DFT results

| compound | symmetry | system | functional | mean distance from N to its 6 nearest neighbours [Å] | mean distance from C to its 6 nearest neighbours [Å] |
|---|---|---|---|---|---|
| Cr$_2$CN | C2/m | m/n superlattice, m = 2, n = 2 | r2SCAN | 2.019 | 2.034 |